Computed values

MACE-MPA-0 (machine-learned potential) gives Ni7AgCuSn3 (Imm2) a lowest optical phonon at the zone centre (negative if imaginary) of -54.11 cm⁻¹. MACE-MPA-0 (machine-learned potential) gives TiIr4Cu (F-43m) a lowest optical phonon at the zone centre (negative if imaginary) of -71.35 cm⁻¹. PET-OMat-S (machine-learned potential) predicts that LaMn2SiN (Cmcm) has a lowest optical phonon at the zone centre (negative if imaginary) of 117.4 cm⁻¹. PET-OMat-S (machine-learned potential) predicts that IrPtPd4Au2 (I4/mmm) has a lowest optical phonon at the zone centre (negative if imaginary) of 68.00 cm⁻¹. GFN1-xTB (tight binding) predicts that Ge9C (I-4) has a lowest optical phonon at the zone centre (negative if imaginary) of 77.59 cm⁻¹. GGA-PBEsol predicts that TiNbRu2Co2 (Imm2) has a lowest optical phonon at the zone centre (negative if imaginary) of -106.1 cm⁻¹. GGA-PBEsol predicts that Sr2SiPtO6 (I4/m) has a lowest optical phonon at the zone centre (negative if imaginary) of 76.09 cm⁻¹. PET-OMat-S (machine-learned potential) gives CuAlSnSe4 (Imma) a lowest optical phonon at the zone centre (negative if imaginary) of 55.72 cm⁻¹. PET-OMAD-S (machine-learned potential) gives Li3MgAl4 (P-4m2) a lowest optical phonon at the zone centre (negative if imaginary) of 162.8 cm⁻¹. PET-OMat-S (machine-learned potential) predicts that Sc2PdNi3Al2 (P3m1) has a lowest optical phonon at the zone centre (negative if imaginary) of 98.23 cm⁻¹. PET-MAD-S 1.6 (machine-learned potential) gives TaTi2Mo3 (I4/mmm) a lowest optical phonon at the zone centre (negative if imaginary) of 73.01 cm⁻¹. r2SCAN meta-GGA gives K3TaSeTe3 (R3m) a lowest optical phonon at the zone centre (negative if imaginary) of 46.65 cm⁻¹. PET-OMAD-S (machine-learned potential) predicts that Ti2V2C3 (R3m) has a lowest optical phonon at the zone centre (negative if imaginary) of 121.0 cm⁻¹. HSE06 hybrid DFT predicts that TaRh2Co (Ama2) has a lowest optical phonon at the zone centre (negative if imaginary) of 96.17 cm⁻¹. GGA-PBEsol predicts that W4MoGe3 (I4/mcm) has a lowest optical phonon at the zone centre (negative if imaginary) of 82.97 cm⁻¹. PET-OMat-S (machine-learned potential) gives Na2LiCa6N3Te3 (C2/m) a lowest optical phonon at the zone centre (negative if imaginary) of 62.44 cm⁻¹. PET-OMat-S (machine-learned potential) predicts that La3Ru2Pb3 (C2/m) has a lowest optical phonon at the zone centre (negative if imaginary) of 40.97 cm⁻¹. MACE-MPA-0 (machine-learned potential) predicts that LaCrO3 (Imma) has a lowest optical phonon at the zone centre (negative if imaginary) of 79.80 cm⁻¹. PET-MAD-S 1.6+D3(BJ) (machine-learned potential) predicts that oxammite (C2H10N2O5) (under 4 GPa pressure) has a lowest optical phonon at the zone centre (negative if imaginary) of 66.65 cm⁻¹. SevenNet-0 (machine-learned potential) predicts that Pd2Pt2Cu (Cmcm) has a lowest optical phonon at the zone centre (negative if imaginary) of 58.47 cm⁻¹. MACE-MPA-0+D3(BJ) (machine-learned potential) predicts that La2In2O4I3Br (I4mm) has a lowest optical phonon at the zone centre (negative if imaginary) of -48.76 cm⁻¹. PET-OMat-S (machine-learned potential) gives Ir2PdSi2 (P4/mbm) a lowest optical phonon at the zone centre (negative if imaginary) of 34.02 cm⁻¹. MACE-MPA-0 (machine-learned potential) gives Cu2SnSTe2 (P3m1) a lowest optical phonon at the zone centre (negative if imaginary) of 21.01 cm⁻¹. PET-MAD-S 1.6 (machine-learned potential) gives NiPdPb2O8 (Imm2) a lowest optical phonon at the zone centre (negative if imaginary) of -50.57 cm⁻¹.